Calculated properties

When magnesium metagermanate (space group P2$_{1}$/c, monoclinic) is calculated with DFT (r2SCAN), the κ$_{ph}$,a (300 K, r2SCAN BTE) is 8.36 W/mK, the phonon thermal conductivity along b at room temperature from r²SCAN Boltzmann transport calculations is 7.01 W/mK, the κ$_{L}$ along c at room temperature (r2SCAN-BTE) is 10.13 W/mK, the phonon MFP at 50% of cumulative κ$_{L}$ at room temperature from the Boltzmann transport equation with r2SCAN is 58.8 nm, the κ$_{L}$ (avg., isotopically pure, 300 K, r2SCAN-BTE) is 8.42 W/mK and the 4ph scattering rate Γ$_{4ph}$ normalised by the total rate for heat-carrying modes at room temperature (BTE with r2SCAN force constants) is 3.5 %.
When Mn$_{3}$Au$_{5}$ (space group C2/m, monoclinic) is calculated with DFT (r2SCAN), the largest local moment is 4.28 μ_B, the spontaneous magnetization is 0.00 T, the magnitude of the spin polarisation P at the Fermi energy is 0.00 % and the energy gain of the FM state over the most stable alternative spin configuration is -87 meV per magnetic atom.